rev-vdW-DF2 gives the neutral point defect V_Ru in Heusler TiRu₂Al in Fm-3m (calculated in a cell of 32 atoms) (remark: doubtful) a density of states N(E) averaged over approximately EF ± 0.4 eV of 0.711 states/eV per atom.
DFT (PBE) gives TiNi₄As₂ in P4₂/mnm a density of states N(E) averaged over approximately EF ± 0.4 eV of 0.813 states/eV per atom.
DFT-LDA gives Au₂In₃Sn in R-3m a density of states N(E) averaged over approximately EF ± 0.4 eV of 0.337 states/eV per atom.
DFT (PBE) gives Hf substituting for Ba in BaCuZnAs2 in I-4m2 (1 in 5) a density of states N(E) averaged over approximately EF ± 0.4 eV of 0.303 states/eV per atom.